Relaxed structures from a DFT study of interstitial Pd in HfZrO4 (P21)

They can include metastable forms and reference structures, such as a clean host or a free molecule. Learned potentials proposed many of the starting structures, and made any amorphous part.

A periodic cell (Hf32O128PdZr32, charge -4), relaxed in r2SCAN with forces of up to 0.12 eV/Å left:
193
Lattice="10.1016 -10.1551 -0.0009 -10.1016 -10.1551 0.0009 -10.097 0 -10.5312" pbc="T T T"
Hf -18.818 -10.307 -10.508
Hf -13.98 -15.227 -10.376
Hf -8.942 -15.111 -10.39
Hf -13.991 -10.164 -10.389
Hf -8.924 -10.11 -10.359
Hf -3.871 -10.145 -10.349
Hf -13.973 -5.059 -10.335
Hf -8.916 -5.009 -10.317
O -8.158 -2.351 -10.019
O -2.917 -12.013 -9.879
O -7.928 -6.92 -9.857
O -2.891 -6.903 -9.851
O -7.855 -16.755 -9.753
O -12.887 -11.947 -9.826
O -7.888 -11.896 -9.839
O -12.934 -6.86 -9.821
O -15.275 -8.865 -9.363
O -10.287 -13.862 -9.326
O -5.258 -13.932 -9.335
O -0.351 -11.421 -9.286
O -5.257 -8.866 -9.329
O -10.297 -8.846 -9.333
O -0.224 -8.772 -9.285
O -10.364 -3.808 -9.28
O -5.241 -3.809 -9.323
O -10.384 -16.359 -9.204
O -5.215 -16.469 -9.074
O -15.209 -11.475 -9.147
O -10.265 -11.356 -9.139
O -5.244 -11.397 -9.12
O -10.282 -6.324 -9.122
O -5.24 -6.335 -9.123
O -12.993 -14.536 -8.618
O -2.909 -14.541 -8.574
O -7.947 -14.416 -8.595
O -12.981 -9.45 -8.605
O -2.9 -9.465 -8.602
O -7.949 -9.437 -8.592
O -7.989 -4.533 -8.529
Zr -8.935 -17.432 -8.093
Zr -13.929 -12.721 -8.055
Zr -3.843 -12.664 -8.073
Zr -8.908 -12.614 -8.065
Pd 1.795 -9.742 -8.142
Zr -13.944 -7.585 -8.063
Zr -8.902 -7.567 -8.068
Zr -3.853 -7.601 -8.073
Zr -8.89 -2.441 -8.094
Zr -16.132 -10.249 -7.75
Zr -1.097 -10.123 -7.78
Zr -11.29 -15.158 -7.717
Zr -6.232 -15.159 -7.726
Zr -11.277 -10.109 -7.739
Zr -6.223 -10.114 -7.73
Zr -11.249 -5.031 -7.716
Zr -6.234 -5.047 -7.713
O -6.982 -2.144 -7.276
O -12.216 -11.994 -7.199
O -7.18 -11.954 -7.195
O -2.152 -12.002 -7.208
O -12.229 -6.915 -7.179
O -7.182 -6.943 -7.183
O -2.168 -6.865 -7.19
O -7.251 -16.879 -7.096
O -9.9 -13.912 -6.669
O -4.861 -13.926 -6.66
O -9.902 -8.852 -6.682
O -4.863 -8.867 -6.667
O -14.892 -8.852 -6.622
O 0.22 -8.801 -6.629
O -9.888 -3.782 -6.623
O -4.8 -3.832 -6.64
O -4.841 -16.478 -6.47
O -9.892 -11.384 -6.493
O -4.833 -11.386 -6.471
O -4.836 -6.343 -6.453
O -9.988 -16.425 -6.428
O -14.862 -11.447 -6.417
O 0.111 -11.407 -6.41
O -9.883 -6.327 -6.446
O -2.196 -14.489 -5.961
O -2.202 -9.377 -5.98
O -2.192 -4.303 -5.953
O -7.237 -14.437 -5.934
O -12.262 -9.427 -5.942
O -7.23 -9.412 -5.945
O 2.932 -9.445 -5.884
O -7.179 -4.449 -5.881
Hf -6.226 -17.77 -5.461
Hf -11.252 -12.658 -5.437
Hf -6.204 -12.65 -5.432
Hf -1.17 -12.693 -5.429
Hf -11.232 -7.602 -5.407
Hf -6.212 -7.591 -5.417
Hf -1.19 -7.61 -5.428
Hf -6.206 -2.569 -5.445
Hf -8.907 -15.23 -5.105
Hf -3.874 -15.228 -5.1
Hf -13.971 -10.114 -5.08
Hf -8.92 -10.147 -5.111
Hf -3.874 -10.109 -5.098
Hf 1.188 -10.13 -5.113
Hf -3.862 -5.072 -5.085
Hf -8.917 -5.093 -5.049
O -2.839 -17.027 -4.569
O -7.939 -12.002 -4.629
O 2.206 -11.953 -4.627
O -2.844 -11.917 -4.573
O 2.179 -6.914 -4.583
O -7.888 -6.936 -4.508
O -2.855 -6.87 -4.543
O -2.818 -1.761 -4.543
O -5.226 -13.937 -4.072
O -10.251 -8.887 -4.091
O -0.213 -8.873 -4.052
O -5.226 -8.838 -4.066
O -5.197 -3.772 -4.053
O -0.188 -3.805 -4.077
O -0.186 -13.951 -4.047
O 4.851 -8.846 -4.041
O -5.232 -16.476 -3.875
O -10.297 -11.425 -3.925
O -5.238 -11.382 -3.888
O -0.155 -11.403 -3.855
O 4.883 -11.387 -3.859
O -0.157 -16.502 -3.83
O -5.217 -6.299 -3.839
O -0.183 -6.342 -3.849
O 2.189 -14.448 -3.353
O -2.901 -19.562 -3.347
O -7.996 -14.645 -3.332
O -2.872 -14.537 -3.35
O -7.942 -9.616 -3.323
O 2.127 -9.464 -3.317
O -2.898 -9.435 -3.327
O -2.873 -4.351 -3.333
Zr -8.919 -12.728 -2.854
Zr -3.876 -17.728 -2.788
Zr -3.843 -12.678 -2.822
Zr 1.203 -12.651 -2.814
Zr -3.911 -7.604 -2.764
Zr 1.188 -7.591 -2.794
Zr -3.857 -2.499 -2.802
Zr -8.788 -7.71 -2.634
Zr -6.234 -15.197 -2.462
Zr -1.159 -15.241 -2.472
Zr -11.303 -10.158 -2.514
Zr -1.173 -10.131 -2.477
Zr 3.875 -10.104 -2.473
Zr -1.181 -5.078 -2.451
Zr -6.253 -10.27 -2.362
Zr -6.206 -4.978 -2.447
O -7.052 -12.369 -2.156
O -2.08 -12.008 -1.975
O 2.929 -6.961 -1.963
O -2.185 -17.018 -1.915
O 2.913 -11.949 -1.949
O -2.158 -6.918 -1.923
O -7.189 -6.647 -1.914
O -2.155 -1.837 -1.92
O -10.126 -8.865 -1.487
O -4.835 -13.973 -1.392
O 0.193 -13.938 -1.423
O -4.971 -8.884 -1.389
O 0.176 -8.861 -1.397
O 5.23 -8.851 -1.397
O -4.832 -3.758 -1.373
O 0.181 -3.814 -1.398
O -4.642 -11.468 -1.308
O -9.857 -11.446 -1.345
O -4.856 -16.487 -1.211
O 0.229 -16.495 -1.17
O 0.227 -11.388 -1.2
O 5.245 -11.379 -1.218
O -4.841 -6.326 -1.161
O 0.207 -6.328 -1.18
O -7.762 -8.717 -0.958
O -2.185 -14.479 -0.686
O 2.84 -14.357 -0.704
O -2.214 -9.4 -0.706
O 2.86 -9.406 -0.692
O 7.85 -9.433 -0.709
O 2.922 -4.516 -0.682
O -2.193 -4.371 -0.687
O -6.782 -10.72 -0.396
Hf -1.171 -17.785 -0.166
Hf -6.253 -12.713 -0.218
Hf -1.167 -12.659 -0.197
Hf 3.891 -12.632 -0.164
Hf -1.167 -7.586 -0.166
Hf 3.871 -7.588 -0.17
Hf -1.152 -2.524 -0.179
Hf -6.312 -7.578 -0.115

A periodic cell (Hf32O128PdZr32, charge -3, atomic moments summing to 0.7 μB), relaxed in r2SCAN with forces of up to 0.10 eV/Å left:
193
Lattice="10.1016 -10.1551 -0.0009 -10.1016 -10.1551 0.0009 -10.097 0 -10.5312" pbc="T T T"
Hf -13.987 -15.229 -10.38
Hf -8.935 -15.136 -10.38
Hf -14.008 -10.159 -10.389
Hf -8.928 -10.12 -10.356
Hf -3.88 -10.148 -10.353
Hf -13.965 -5.049 -10.339
Hf -8.919 -5.023 -10.326
O -8.152 -2.349 -10.014
O -2.905 -12.008 -9.868
O -7.931 -6.923 -9.855
O -12.896 -11.943 -9.83
O -7.892 -11.906 -9.833
O -12.939 -6.865 -9.824
O -2.886 -6.903 -9.844
O -7.843 -16.787 -9.73
O -10.289 -13.879 -9.325
O -5.255 -13.935 -9.332
O -0.32 -11.412 -9.262
O -15.339 -8.86 -9.342
O -10.307 -8.856 -9.33
O -5.258 -8.868 -9.328
O -0.215 -8.776 -9.281
O -10.365 -3.814 -9.284
O -5.248 -3.808 -9.326
O -10.362 -16.375 -9.183
O -5.208 -16.465 -9.096
O -15.219 -11.468 -9.139
O -10.269 -11.368 -9.134
O -5.241 -11.402 -9.117
O -10.287 -6.332 -9.123
O -5.245 -6.337 -9.126
O -12.997 -14.54 -8.62
O -2.908 -14.543 -8.576
O -7.952 -14.435 -8.589
O -2.907 -9.466 -8.597
O -13.008 -9.449 -8.604
O -7.952 -9.441 -8.59
O -7.995 -4.532 -8.529
Zr -8.963 -17.501 -8.087
Zr -13.928 -12.728 -8.063
Zr -3.85 -12.671 -8.068
Zr -8.914 -12.625 -8.063
Pd 1.78 -9.842 -8.115
Zr -13.943 -7.576 -8.064
Zr -8.907 -7.575 -8.066
Zr -3.864 -7.598 -8.071
Zr -8.902 -2.493 -8.107
Zr -1.142 -10.124 -7.773
Zr -11.293 -15.165 -7.718
Zr -6.244 -15.189 -7.735
Zr -16.091 -10.231 -7.735
Zr -11.286 -10.114 -7.74
Zr -6.228 -10.122 -7.727
Zr -6.235 -5.057 -7.715
Zr -11.256 -5.043 -7.714
O -7.024 -2.096 -7.261
O -12.225 -11.995 -7.199
O -7.187 -11.961 -7.194
O -2.147 -11.993 -7.206
O -12.235 -6.915 -7.175
O -7.188 -6.945 -7.179
O -2.167 -6.875 -7.188
O -7.232 -16.961 -7.128
O -9.907 -13.921 -6.666
O -4.873 -13.941 -6.671
O -9.908 -8.86 -6.68
O -4.865 -8.874 -6.665
O -14.891 -8.85 -6.618
O 0.197 -8.814 -6.629
O -9.897 -3.788 -6.63
O -4.817 -3.828 -6.647
O -4.847 -16.482 -6.471
O -9.898 -11.388 -6.49
O -4.836 -11.4 -6.471
O -4.84 -6.345 -6.459
O -9.964 -16.439 -6.45
O -14.875 -11.444 -6.425
O 0.145 -11.394 -6.435
O -9.89 -6.331 -6.441
O -2.201 -14.48 -5.963
O -2.206 -9.386 -5.974
O -2.196 -4.311 -5.957
O -7.241 -14.472 -5.943
O 2.918 -9.452 -5.908
O -12.265 -9.43 -5.942
O -7.234 -9.418 -5.939
O -7.192 -4.436 -5.89
Hf -6.226 -17.768 -5.449
Hf -11.256 -12.663 -5.438
Hf -6.207 -12.67 -5.44
Hf -1.159 -12.688 -5.437
Hf -11.232 -7.611 -5.401
Hf -6.216 -7.598 -5.416
Hf -1.191 -7.61 -5.427
Hf -6.221 -2.564 -5.445
Hf -8.916 -15.236 -5.101
Hf -3.87 -15.234 -5.102
Hf -8.922 -10.156 -5.104
Hf -13.968 -10.12 -5.071
Hf -3.881 -10.122 -5.096
Hf 1.18 -10.128 -5.085
Hf -3.869 -5.071 -5.09
Hf -8.918 -5.101 -5.044
O -2.84 -17.033 -4.568
O -7.94 -12.01 -4.633
O -2.838 -11.926 -4.575
O 2.204 -11.944 -4.608
O 2.172 -6.923 -4.588
O -7.889 -6.941 -4.504
O -2.86 -6.876 -4.548
O -2.821 -1.764 -4.544
O -0.189 -13.955 -4.051
O -5.224 -13.948 -4.079
O -10.251 -8.892 -4.082
O -5.233 -8.848 -4.061
O -5.202 -3.772 -4.059
O -0.192 -3.809 -4.076
O -0.218 -8.875 -4.047
O 4.847 -8.856 -4.042
O -5.237 -16.484 -3.876
O -10.297 -11.434 -3.918
O -5.235 -11.396 -3.893
O -0.159 -11.405 -3.861
O 4.882 -11.393 -3.858
O -0.192 -6.345 -3.859
O -0.152 -16.509 -3.819
O -5.221 -6.303 -3.847
O 2.187 -14.451 -3.354
O -2.901 -19.567 -3.342
O -7.999 -14.653 -3.337
O -2.874 -14.55 -3.348
O -7.945 -9.623 -3.299
O 2.13 -9.46 -3.318
O -2.904 -9.441 -3.328
O -2.878 -4.355 -3.336
Zr -8.915 -12.74 -2.854
Zr -3.879 -17.732 -2.787
Zr -3.838 -12.69 -2.823
Zr 1.195 -12.658 -2.808
Zr -3.904 -7.605 -2.777
Zr 1.18 -7.593 -2.791
Zr -3.857 -2.503 -2.801
Zr -8.791 -7.713 -2.626
Zr -6.236 -15.201 -2.464
Zr -1.161 -15.247 -2.468
Zr -11.306 -10.167 -2.513
Zr -1.182 -10.139 -2.471
Zr 3.873 -10.115 -2.468
Zr -1.185 -5.078 -2.454
Zr -6.203 -4.969 -2.46
Zr -6.238 -10.279 -2.378
O -7.045 -12.385 -2.166
O -2.077 -12.02 -1.976
O 2.923 -6.964 -1.965
O -2.182 -17.031 -1.914
O 2.909 -11.96 -1.943
O -2.158 -6.92 -1.925
O -7.183 -6.647 -1.921
O -2.155 -1.839 -1.915
O -10.113 -8.893 -1.471
O -4.837 -13.978 -1.395
O 0.196 -13.953 -1.417
O -4.974 -8.876 -1.381
O 0.171 -8.87 -1.395
O 5.228 -8.86 -1.397
O -4.833 -3.758 -1.375
O 0.182 -3.821 -1.398
O -9.856 -11.459 -1.333
O -4.64 -11.469 -1.309
O -4.858 -16.494 -1.213
O 0.228 -16.514 -1.16
O 0.222 -11.398 -1.197
O 5.243 -11.385 -1.211
O -4.83 -6.315 -1.181
O 0.204 -6.335 -1.186
O -7.765 -8.689 -0.907
O -2.188 -14.486 -0.686
O 2.847 -14.378 -0.697
O -2.225 -9.406 -0.705
O 2.857 -9.414 -0.69
O 7.852 -9.435 -0.701
O 2.918 -4.52 -0.683
O -2.19 -4.364 -0.688
O -6.798 -10.723 -0.424
Hf -1.178 -17.793 -0.166
Hf -6.259 -12.716 -0.226
Hf -1.17 -12.67 -0.191
Hf 3.885 -12.641 -0.16
Hf -1.17 -7.595 -0.168
Hf 3.865 -7.595 -0.173
Hf -6.277 -7.528 -0.154
Hf -1.15 -2.523 -0.173
Hf -8.733 -10.288 -0.018

A periodic cell (Hf16O64PdZr16, charge +2), relaxed in r2SCAN with forces of up to 0.13 eV/Å left:
97
Lattice="-0.0046 0 10.5321 10.0993 0 5.2652 -0.0023 10.1551 5.266" pbc="T T T"
O 2.173 0.71 1.908
Zr 1.139 2.528 2.422
O 2.874 3.261 3.205
O 5.196 1.214 3.704
O 0.205 1.255 3.856
O 0.216 6.337 3.881
O 0.203 3.804 4.027
O 2.844 0.68 4.499
O 7.895 0.746 4.536
O 2.889 5.745 4.568
Hf 3.816 2.467 4.776
Hf 1.196 5.052 5.414
O 2.115 3.226 5.825
O 7.264 3.257 5.988
O 2.263 8.36 6.011
O 4.982 1.314 6.227
O 9.908 1.25 6.451
O 4.892 6.267 6.504
O 4.899 3.771 6.859
O 7.259 0.658 7.173
O 2.193 5.765 7.171
O 7.239 5.76 7.189
O 2.281 0.784 7.27
Pd 3.674 2.265 7.327
Zr 0.969 2.575 7.738
Zr 1.211 7.583 7.739
Zr 6.391 2.446 7.791
Zr 6.298 7.581 7.752
Zr 3.869 10.06 7.98
Zr 8.954 5.094 8.072
Zr 3.896 5.182 8.146
O 7.983 3.257 8.624
O 2.932 8.241 8.626
O 7.975 8.309 8.637
O 2.713 3.342 8.664
O 5.324 1.142 9.136
O 0.174 1.255 9.122
O 0.203 6.333 9.152
O 5.286 6.338 9.175
O 0.164 3.813 9.318
O 0.246 8.877 9.345
O 5.263 8.858 9.349
O 5.182 3.762 9.392
O 7.939 0.729 9.807
O 7.925 5.793 9.836
O 2.881 0.7 9.859
O 2.863 5.838 9.862
Hf 8.953 2.522 10.348
Hf 3.893 2.487 10.439
Hf 3.908 7.626 10.404
Hf 8.967 7.585 10.383
Hf 6.242 5.033 10.699
Hf 1.186 5.064 10.706
Hf 1.187 10.138 10.683
Hf 6.284 10.083 10.664
O 7.252 3.228 11.199
O 2.195 3.266 11.193
O 7.291 8.324 11.246
O 2.269 8.427 11.3
O 4.886 1.209 11.686
O 9.944 1.251 11.736
O 4.874 6.331 11.745
O 9.926 6.33 11.756
O 9.85 3.815 11.9
O 9.961 8.859 11.94
O 4.885 3.771 11.96
O 4.929 8.875 11.982
O 7.257 0.686 12.429
O 2.174 5.793 12.442
O 7.21 5.747 12.453
Zr 6.274 2.51 12.978
Zr 1.182 7.594 13.001
Zr 6.288 7.567 13.021
Zr 3.901 5.1 13.3
Zr 8.914 5.104 13.342
Zr 8.963 10.119 13.33
Zr 3.914 9.922 13.494
O 7.952 3.242 13.874
O 7.985 8.294 13.889
O 2.899 8.217 13.954
O 5.265 6.295 14.412
O 5.255 3.771 14.602
O 0.225 8.869 14.603
O 5.272 8.777 14.665
O 7.902 5.811 15.106
Hf 8.914 2.528 15.628
Hf 8.963 7.604 15.641
Hf 3.899 7.505 15.696
Hf 6.272 5.027 15.971
Hf 1.191 10.126 15.981
Hf 6.285 10.112 15.973
O 7.312 8.333 16.529
O 9.925 6.345 17.015
O 9.905 3.803 17.171
O 4.928 8.807 17.217
O 9.96 8.883 17.2
Zr 8.921 10.113 18.601

A periodic cell (Hf32O128PdZr32, charge +4), relaxed in r2SCAN:
193
Lattice="10.1016 -10.1551 -0.0009 -10.1016 -10.1551 0.0009 -10.097 0 -10.5312" pbc="T T T"
Hf -19.03 -10.163 -10.383
Hf -13.988 -10.153 -10.362
Hf -8.929 -10.156 -10.373
Hf -3.871 -10.159 -10.367
Hf -13.94 -15.227 -10.324
Hf -8.918 -15.236 -10.347
Hf -14 -5.077 -10.339
Hf -8.894 -5.196 -9.892
O -7.893 -17.034 -9.815
O -12.946 -11.938 -9.827
O -7.879 -11.912 -9.849
O -2.819 -11.931 -9.828
O -2.838 -6.863 -9.816
O -12.911 -6.826 -9.768
O -7.901 -1.802 -9.82
O -7.83 -6.923 -9.703
O -5.282 -8.894 -9.356
O -0.207 -8.91 -9.361
O -10.303 -13.974 -9.34
O -5.238 -13.963 -9.331
O -15.342 -8.885 -9.336
O -10.265 -8.909 -9.329
O -10.309 -3.829 -9.306
O -5.276 -3.817 -9.348
O -15.346 -11.431 -9.153
O -10.277 -11.429 -9.153
O -0.188 -11.444 -9.167
O -10.256 -16.521 -9.061
O -5.225 -16.502 -9.113
O -5.21 -11.43 -9.135
O -5.215 -6.355 -9.11
O -10.196 -6.413 -8.843
O -7.906 -9.492 -8.661
O -7.945 -19.603 -8.644
O -13.004 -14.521 -8.599
O -7.915 -14.491 -8.623
O -2.882 -14.51 -8.607
O -12.973 -9.411 -8.636
O -2.922 -9.445 -8.633
O -7.853 -4.277 -8.478
Zr -8.904 -17.811 -8.061
Zr -13.963 -12.679 -8.075
Zr -8.924 -12.692 -8.075
Zr -3.87 -12.702 -8.06
Zr -3.884 -7.631 -8.063
Zr -13.971 -7.609 -8.042
Zr -8.934 -2.494 -8.036
Zr -8.841 -7.737 -7.903
Zr -1.217 -10.196 -7.814
Zr -11.294 -15.243 -7.725
Zr -6.234 -15.225 -7.741
Zr -16.338 -10.153 -7.749
Zr -11.313 -10.181 -7.742
Zr -6.224 -10.187 -7.74
Zr -11.327 -5.084 -7.653
Zr -6.157 -5.074 -7.669
O -7.264 -17.004 -7.163
O -12.261 -11.991 -7.202
O -7.205 -11.987 -7.184
O -2.169 -12.011 -7.191
O -2.203 -6.928 -7.185
O -7.234 -1.792 -7.172
O -12.301 -6.875 -7.119
O -7.18 -6.862 -7.14
O -9.899 -14.02 -6.734
O -4.869 -13.97 -6.67
O -14.985 -8.895 -6.684
O -9.973 -8.937 -6.654
O -4.897 -8.903 -6.671
O 0.127 -8.942 -6.737
O -4.838 -3.803 -6.656
O -9.91 -3.825 -6.65
O -4.869 -16.506 -6.456
O -9.895 -11.459 -6.477
O -14.965 -11.428 -6.492
O -4.862 -11.436 -6.464
O 0.165 -11.448 -6.513
O -4.808 -6.363 -6.43
O -9.9 -6.386 -6.334
O 0.102 -6.4 -6.308
O -2.262 -9.454 -6.025
O -12.33 -9.413 -5.981
O 2.814 -9.382 -6.032
O -7.336 -9.323 -6.041
O -2.203 -4.32 -5.983
O -7.249 -14.474 -5.941
O -2.201 -14.476 -5.927
O -7.214 -4.361 -5.927
Hf -6.215 -17.793 -5.46
Hf -11.273 -12.72 -5.451
Hf -6.217 -12.693 -5.451
Hf -1.289 -7.755 -5.516
Hf -1.171 -12.692 -5.426
Hf -11.282 -7.624 -5.399
Hf -6.227 -7.608 -5.416
Hf -6.241 -2.554 -5.437
Hf -8.898 -15.287 -5.165
Hf 1.165 -10.209 -5.211
Hf -3.85 -15.255 -5.111
Hf -13.981 -10.172 -5.127
Hf -3.924 -10.181 -5.098
Hf -8.955 -10.136 -5.12
Hf -8.919 -5.071 -5.061
Hf -3.875 -5.043 -5.103
O 2.148 -12.025 -4.621
O -7.878 -11.907 -4.579
O -2.847 -11.94 -4.551
O 2.24 -6.949 -4.556
O -2.85 -1.796 -4.579
O -2.835 -17.028 -4.531
O -7.861 -6.854 -4.509
O -2.611 -6.694 -4.413
O -10.177 -13.962 -4.189
O -5.207 -13.955 -4.081
O -10.301 -8.876 -4.055
O -5.253 -8.892 -4.065
O 4.836 -8.897 -4.066
O -0.116 -8.807 -4.121
O -5.256 -3.807 -4.064
O -0.214 -13.942 -4.044
O -10.321 -11.392 -3.897
O -5.228 -11.429 -3.857
O -0.2 -11.376 -3.901
O 4.853 -11.433 -3.889
O -5.155 -6.353 -3.857
O -5.183 -16.522 -3.849
O -0.168 -16.494 -3.798
O 2.212 -9.664 -3.464
O -7.756 -14.44 -3.359
O -7.959 -9.472 -3.362
O -2.854 -9.379 -3.415
O 0.226 -6.193 -3.357
O -2.917 -4.263 -3.388
O -2.915 -19.624 -3.348
O -2.928 -14.539 -3.307
O 2.151 -14.508 -3.313
Zr -8.938 -12.538 -2.884
Zr -3.81 -17.807 -2.792
Zr -3.832 -12.662 -2.8
Zr 1.176 -12.666 -2.809
Zr 1.38 -7.998 -2.815
Zr -8.914 -7.609 -2.775
Zr -3.896 -7.63 -2.773
Zr -3.887 -2.498 -2.807
Zr -5.945 -15.196 -2.521
Zr -6.258 -10.153 -2.468
Zr 3.95 -10.2 -2.467
Zr -11.302 -10.136 -2.458
Zr -1.213 -10.145 -2.488
Zr -1.439 -5.155 -2.48
Zr -6.243 -5.074 -2.47
Zr -1.175 -15.214 -2.449
O 2.8 -6.704 -1.966
Pd 1.381 -5.277 -1.995
O -2.16 -17.06 -1.901
O -7.225 -11.992 -1.902
O 2.893 -11.965 -1.917
O -2.157 -11.948 -1.918
O -7.197 -6.913 -1.911
O -2.174 -1.812 -1.907
O -2.187 -6.929 -1.841
O 0.113 -3.801 -1.656
O -4.876 -13.924 -1.355
O 0.182 -13.939 -1.396
O -9.926 -8.898 -1.402
O -4.873 -8.893 -1.415
O 5.204 -8.873 -1.381
O 0.099 -8.829 -1.435
O -4.871 -3.805 -1.413
O -4.872 -16.494 -1.195
O 0.186 -16.495 -1.161
O -9.912 -11.453 -1.227
O -4.865 -11.412 -1.2
O 0.194 -11.383 -1.227
O 5.236 -11.414 -1.205
O -4.843 -6.354 -1.181
O 2.689 -9.18 -0.915
O 0.091 -6.201 -0.811
O -2.213 -14.464 -0.695
O 2.853 -14.5 -0.697
O -7.257 -9.416 -0.714
O -2.231 -9.406 -0.713
O 7.874 -9.391 -0.72
O 2.681 -4.447 -0.705
O -2.229 -4.316 -0.723
Hf -1.17 -17.772 -0.155
Hf -1.156 -12.685 -0.165
Hf 3.863 -12.724 -0.173
Hf -6.237 -7.618 -0.163
Hf -1.21 -2.547 -0.172
Hf -6.215 -12.629 -0.142
Hf -1.225 -7.683 -0.085
Hf 3.914 -7.607 -0.125

A periodic cell (Hf16O64PdZr16, charge +4), relaxed in r2SCAN with forces of up to 0.30 eV/Å left:
97
Lattice="-0.0046 0 10.5321 10.0993 0 5.2652 -0.0023 10.1551 5.266" pbc="T T T"
Zr 1.168 2.531 2.519
Zr 3.88 0.007 2.714
O 2.824 3.204 3.455
O 0.2 1.242 3.838
O 5.199 1.235 3.807
O 0.251 6.303 3.856
O 0.158 3.775 4.098
O 2.805 0.663 4.425
O 2.783 5.915 4.74
Hf 3.776 2.339 5.191
Hf 1.113 5.058 5.5
O 7.343 3.231 6.041
O 2.252 3.351 6.03
O 2.237 8.406 6.018
O 4.942 1.162 6.403
O 9.934 1.244 6.484
O 4.851 6.3 6.482
O 2.268 0.783 7.025
O 5.06 3.739 7.033
O 7.285 0.606 7.101
O 7.27 5.831 7.219
O 2.125 5.751 7.282
Zr 6.401 2.345 7.737
Zr 1.177 2.508 7.705
Zr 1.193 7.582 7.725
Zr 6.236 7.593 7.732
Zr 3.855 4.991 8.036
Zr 8.941 5.084 8.094
O 2.848 3.13 8.625
O 2.891 8.332 8.588
O 7.952 8.328 8.614
O 7.802 3.394 8.748
O 0.205 1.221 9.113
O 5.142 1.283 9.06
O 0.157 6.327 9.148
O 5.188 6.303 9.085
O 0.144 3.765 9.334
O 0.193 8.851 9.311
O 5.276 8.886 9.251
O 2.78 0.465 9.639
O 7.838 0.83 9.698
O 7.971 5.856 9.83
O 4.84 3.902 9.885
O 2.703 5.849 9.866
Hf 3.651 2.098 10.31
Hf 8.959 7.615 10.346
Hf 3.922 7.716 10.277
Hf 8.924 2.516 10.382
Hf 6.29 10.076 10.63
Hf 6.439 5.038 10.724
Hf 0.915 5.072 10.66
Hf 1.169 10.099 10.679
O 2.257 3.396 11.156
Pd 3.655 4.813 11.213
O 7.28 8.302 11.225
O 7.269 3.278 11.295
O 2.26 8.361 11.259
O 4.861 6.316 11.595
O 9.921 1.226 11.693
O 4.941 1.284 11.672
O 9.893 6.339 11.752
O 4.918 8.792 11.86
O 9.936 8.866 11.904
O 9.896 3.776 11.954
O 2.355 0.967 12.153
O 7.272 0.717 12.388
O 4.975 3.934 12.403
O 2.294 5.612 12.457
O 7.213 5.802 12.461
Zr 1.226 7.613 13.018
Zr 6.28 7.605 13.03
Zr 6.293 2.444 13.055
Zr 3.888 10.049 13.19
Zr 8.889 5.063 13.344
Zr 8.967 10.107 13.321
O 2.979 8.186 13.833
O 7.88 3.283 13.943
Zr 3.87 5.003 13.865
O 7.947 8.308 13.891
O 5.313 6.328 14.492
O 0.24 8.84 14.548
O 5.284 8.899 14.547
O 7.901 0.743 15.022
O 5.098 3.75 14.998
O 7.942 5.778 15.151
Hf 8.918 2.466 15.614
Hf 8.908 7.605 15.647
Hf 3.918 7.667 15.677
Hf 6.272 10.136 15.928
Hf 1.109 10.084 15.956
Hf 6.297 5.023 16.102
O 7.276 8.388 16.499
O 9.926 6.355 17.051
O 9.946 3.785 17.224
O 4.89 8.887 17.16
O 9.969 8.855 17.185
Zr 8.939 10.112 18.55
